{"compound": "Ca4GeNi4Si3", "space_group": "R3", "method": "HSE12s", "cell volume per atom [Å^3/atom]": 19.1}
{"compound": "HfPdAu", "space_group": "I4mm", "method": "PET-OMat-S (machine-learned potential)", "cell volume per atom [Å^3/atom]": 17.8}